## gas-phase oxidative addition Ru(C2H5)Cp(CO) + CH3CH2I → Ru(C2H5)2CpI(CO)
ωB97X-D3(BJ) results
reaction entropy at 298 K and 1 bar: -197.6 J/(mol K)
zero-point contribution to the reaction enthalpy: 12.6 kJ/mol

## the gas-phase reaction Si(CH3)3(N(CH3)2) + cyclo[OSiH2OSiH2OSiH2] → Si(CH3)3(OSiH2OSiH2OSiH2N(CH3)2), second reactant: a molecular model of a siloxane ring of three Si; surface modeled: silica
ωB97X-D3(BJ) results
reaction entropy at 298 K and 1 bar: -156.9 J/(mol K)
zero-point contribution to the reaction enthalpy: 3.8 kJ/mol

## bimolecular gas-phase addition step SiH4 + MoO2Br2 → Mo(SiH3O)(OH)Br2
ωB97X-D3(BJ) results
reaction entropy at 298 K and 1 bar: -109.3 J/(mol K)
zero-point contribution to the reaction enthalpy: 12.9 kJ/mol

## the gas-phase protolysis MoF6 + HCl → MoClF5 + HF
ωB97X-D3(BJ) results
reaction entropy at 298 K and 1 bar: 12.1 J/(mol K)
zero-point contribution to the reaction enthalpy: 3.6 kJ/mol

## gas-phase reaction HCl + SiH3OSiOSiH3 → SiHCl(OSiH3)2, second reactant: a molecular model of a twofold Si, which is a silylene; surface modeled: silica
ωB97X-D3(BJ) results
reaction entropy at 298 K and 1 bar: -141.6 J/(mol K)
zero-point contribution to the reaction enthalpy: 12.6 kJ/mol

## gas-phase silylation Pt(CH3)3Cp + SiH4 → Pt(SiH3)(CH3)3 + CpH
ωB97X-D3(BJ) results
remark: a species has a lower, rearranged form
reaction entropy at 298 K and 1 bar: 37.2 J/(mol K)
zero-point contribution to the reaction enthalpy: 3.4 kJ/mol

## vapor-phase conversion of MoF6 and SiCl3 into MoF5 and SiCl3F by an abstraction mechanism
ωB97X-D3(BJ) results
reaction entropy at 298 K and 1 bar: 25.1 J/(mol K)
zero-point contribution to the reaction enthalpy: 0.2 kJ/mol

## gas-phase oxidative addition Rh(hfac)(CO)2 + SiH4 → RhH(SiH3)(hfac)(CO)2, hfac: hexafluoroacetylacetonate
ωB97X-D3(BJ) results
reaction entropy at 298 K and 1 bar: -132.3 J/(mol K)
zero-point contribution to the reaction enthalpy: 5.8 kJ/mol

## the gas-phase oxidative addition Ru(CO)3 + CH3OH → RuH(CH3O)(CO)3
ωB97X-D3(BJ) results
reaction entropy at 298 K and 1 bar: -164.6 J/(mol K)
zero-point contribution to the reaction enthalpy: -0.9 kJ/mol

## gas-phase formation of Ti(SiCl3)F3 and SiCl3F from TiF4 and Si2Cl6 by silylation
ωB97X-D3(BJ) results
reaction entropy at 298 K and 1 bar: 25.7 J/(mol K)
zero-point contribution to the reaction enthalpy: 0.1 kJ/mol

## the gas-phase silylation Nb(N(CH3)2)5 + SiH4 → Nb(N(CH3)2)4(SiH3) + HN(CH3)2
ωB97X-D3(BJ) results
reaction entropy at 298 K and 1 bar: 50.8 J/(mol K)
zero-point contribution to the reaction enthalpy: 10.1 kJ/mol

## gas-phase ligand-exchange reaction AlCl3 + SiH(CH3)3 → AlHCl2 + SiCl(CH3)3
ωB97X-D3(BJ) results
reaction entropy at 298 K and 1 bar: 6.3 J/(mol K)
zero-point contribution to the reaction enthalpy: -3.3 kJ/mol

## gas-phase ligand-exchange reaction SiF4 + AlH3 → SiHF3 + AlH2F
ωB97X-D3(BJ) results
reaction entropy at 298 K and 1 bar: 28.0 J/(mol K)
zero-point contribution to the reaction enthalpy: 5.9 kJ/mol

## protonolysis reaction MoO2Br2(g) + N2H4(g) → MoO2(NH2NH)Br(g) + HBr(g)
ωB97X-D3(BJ) results
reaction entropy at 298 K and 1 bar: -13.7 J/(mol K)
zero-point contribution to the reaction enthalpy: -12.5 kJ/mol

## gas-phase ligand-exchange reaction SnCl4 + AlH3 → SnHCl3 + AlH2Cl
ωB97X-D3(BJ) results
reaction entropy at 298 K and 1 bar: 26.0 J/(mol K)
zero-point contribution to the reaction enthalpy: 4.8 kJ/mol

## the gas-phase ligand exchange SiH3N(CH3)2 + Al(CH3)2Cl → SiH2ClN(CH3)2 + AlH(CH3)2
ωB97X-D3(BJ) results
reaction entropy at 298 K and 1 bar: -6.1 J/(mol K)
zero-point contribution to the reaction enthalpy: -2.2 kJ/mol

## gas-phase reaction NH3 + cyclo[OSiH2OSiH2OSiH2] → NH2SiH2OSiH2OSiH2OH, second reactant: a molecular model of a siloxane ring of three Si; surface modeled: silica
ωB97X-D3(BJ) results
reaction entropy at 298 K and 1 bar: -112.0 J/(mol K)
zero-point contribution to the reaction enthalpy: 5.5 kJ/mol

## gas-phase oxidative addition MoCp(CO)(NO) + HI → MoHCpI(CO)(NO)
ωB97X-D3(BJ) (ωB97X-V for some structures) results
reaction entropy at 298 K and 1 bar: -154.2 J/(mol K)
zero-point contribution to the reaction enthalpy: 12.4 kJ/mol

## gas-phase formation of MoO(SiH3)F3 and HF from MoOF4 and SiH4 by silylation
ωB97X-D3(BJ) results
reaction entropy at 298 K and 1 bar: 21.0 J/(mol K)
zero-point contribution to the reaction enthalpy: 0.9 kJ/mol

## protonolysis reaction GaF3(g) + HCl(g) → GaClF2(g) + HF(g)
ωB97X-D3(BJ) results
reaction entropy at 298 K and 1 bar: 6.9 J/(mol K)
zero-point contribution to the reaction enthalpy: 4.5 kJ/mol

## the gas-phase silylation MoO2F2 + SiH2Cl2 → MoO2(SiHCl2)F + HF
ωB97X-D3(BJ) results
remark: a species has a lower, rearranged form
reaction entropy at 298 K and 1 bar: -8.4 J/(mol K)
zero-point contribution to the reaction enthalpy: -2.6 kJ/mol

## RhCl(PF3)2 + H2 → RhH2Cl(PF3)2 (gas phase, oxidative addition)
ωB97X-D3(BJ) results
reaction entropy at 298 K and 1 bar: -115.1 J/(mol K)
zero-point contribution to the reaction enthalpy: 13.3 kJ/mol

## gas-phase ligand-exchange reaction GeCl4 + SiH2Cl2 → GeHCl3 + SiHCl3
ωB97X-D3(BJ) results
reaction entropy at 298 K and 1 bar: 8.7 J/(mol K)
zero-point contribution to the reaction enthalpy: 0.7 kJ/mol

## vapor-phase conversion of MoOCl4 and SiCl3 into MoOCl3 and SiCl4 by an abstraction mechanism
ωB97X-D3(BJ) results
reaction entropy at 298 K and 1 bar: 7.4 J/(mol K)
zero-point contribution to the reaction enthalpy: 0.8 kJ/mol

## the gas-phase ligand exchange WOF4 + Si2H6 → WH(O)F3 + SiH3SiH2F
ωB97X-D3(BJ) results
reaction entropy at 298 K and 1 bar: 32.0 J/(mol K)
zero-point contribution to the reaction enthalpy: 2.2 kJ/mol

## the gas-phase ligand exchange NbI5 + SiH3N(CH3)2 → Nb(N(CH3)2)I4 + SiH3I
ωB97X-D3(BJ) results
reaction entropy at 298 K and 1 bar: 0.7 J/(mol K)
zero-point contribution to the reaction enthalpy: -1.0 kJ/mol

## bimolecular gas-phase addition step Si2H6 + MoO2Br2 → MoO(SiH3O)(SiH3)Br2
ωB97X-D3(BJ) results
reaction entropy at 298 K and 1 bar: -154.1 J/(mol K)
zero-point contribution to the reaction enthalpy: 9.1 kJ/mol

## gas-phase ligand exchange Al(CH3)2Cl + AlCl3 → Al(CH3)Cl2 + Al(CH3)Cl2
ωB97X-D3(BJ) results
reaction entropy at 298 K and 1 bar: 10.6 J/(mol K)
zero-point contribution to the reaction enthalpy: 1.1 kJ/mol

## gas-phase ligand-exchange reaction SiHCl3 + SiH3N(CH3)2 → SiHCl2N(CH3)2 + SiH3Cl
ωB97X-D3(BJ) results
reaction entropy at 298 K and 1 bar: -0.7 J/(mol K)
zero-point contribution to the reaction enthalpy: 0.8 kJ/mol

## insertion reaction SiCl4 + SiH2 → SiH2ClSiCl3 in the gas phase
ωB97X-D3(BJ) results
reaction entropy at 298 K and 1 bar: -133.2 J/(mol K)
zero-point contribution to the reaction enthalpy: 16.0 kJ/mol

## gas-phase reaction Ru(C2H5)Cp(CO)2 + cyclo[OSiH2OSiH2OSiH2OSiH2] → Ru(OSiH2OSiH2OSiH2OSiH2CH2CH3)Cp(CO)2, second reactant: a molecular model of a siloxane ring of four Si; surface modeled: silica
ωB97X-D3(BJ) results
reaction entropy at 298 K and 1 bar: -182.5 J/(mol K)
zero-point contribution to the reaction enthalpy: 0.4 kJ/mol

## insertion reaction MoCl4 + SiF2 → Mo(SiClF2)Cl3 in the gas phase
ωB97X-D3(BJ) results
reaction entropy at 298 K and 1 bar: -157.1 J/(mol K)
zero-point contribution to the reaction enthalpy: 7.9 kJ/mol